Calculated properties

Crystal & Space group & Case & Method & Remark & Result & experiment \\
\hline
trigonal tellurium & P3₂21, no. 154 & substitutional Bi atom, substituted fraction x = 1/27 & revTPSS & - & calculated gap between filled and empty levels 0.000 eV & - \\
hcp Al & P63/mmc & neutral H interstitial, 48-atom cell & DFT (PBEsol) & doubtful & density of states within about 0.4 eV of the Fermi level 0.438 states/eV per atom & - \\
rock-salt HfN & Fm-3m & (001) surface, 8.9 Å film & DFT-LDA & - & work function 2.6 eV & HfN (Fm-3m): work function = 3.7 eV \\
Ge3 Si4 Sn1 & P1, no. 1 & Ga-on-Sn substitution, substituted fraction x = 1/4 & MACE-MPA-0 (machine-learned potential) & - & substitution energy -0.2 eV & - \\
Ti1 W7 & Cmmm, no. 65 & Ta-on-W substitution (site 1 of 4), 14.3% Ta substitution & DFT-LDA & - & density of states within about 0.4 eV of the Fermi level 0.648 states/eV per atom & - \\
Bi2 Mg1 S6 Ti1 & R3, no. 146 & Cd-on-Bi substitution (site 2 of 2), substituted fraction x = 1/6 & DFT (PBE) & doubtful & net spin moment of the cell 0.002 μB; largest spin moment on one atom 0.000 μB & - \\
Si5C3Ge2 & I-4m2 & - & PET-OMat-S (machine-learned potential) & - & formation energy 0.2 eV per atom & - \\
Cs2Os4O11N & C2 & middle pair & r²SCAN+SOC & - & density of states within about 0.4 eV of the Fermi level 0.475 states/eV per atom & - \\
(001)-oriented monoclinic gallium oxide surface & - & 16.9 Å slab & r2SCAN meta-GGA & - & ionization potential 7.1 eV & - \\
TiNbRu4Al2 & R-3m & - & DFT (PBE) & - & calculated band gap 0.0 eV & - \\
cadmium chloride & C2/m, no. 12 & Mg-on-Cd substitution, substituted fraction x = 1/12 & HSE06@PBE & - & calculated widest gap near the Fermi level 4.758 eV; calculated gap between filled and empty levels 4.758 eV & undoped CdCl2 (phase not stated): band gap = 6.7 eV (35 K, approximate, onset of interband transition above exciton peak, reflectance) \\
Ti2IrNiSi2 & Pmn21 & - & DFT-LDA & doubtful: it includes the strain energy of another functional's geometry & formation energy -1.0 eV per atom & - \\
GeSi3O8 & C2/m & neutral Ge-on-Si antisite (site 2 of 2), 36-atom cell & DFT (PBEsol) & - & mean outward shift of the defect site's first shell of neighbours 0.070 Å; largest shift of a host atom 0.082 Å & - \\
rutile VO2 & P42/mnm & (100) surface, 11.5 Å film & revPBE & doubtful: it includes the strain energy of another functional's geometry & surface energy 0.2 J/m² & - \\
rock-salt GeC & Fm-3m & (001) surface, 6.5 Å film & DFT (PBEsol) & - & surface energy 1.0 J/m² & - \\
Ca1 O2 Sr1 & R3̄m, no. 166 & P-on-O substitution, substituted fraction x = 1/14 & DFT-LDA & - & substitution energy 7.3 eV & - \\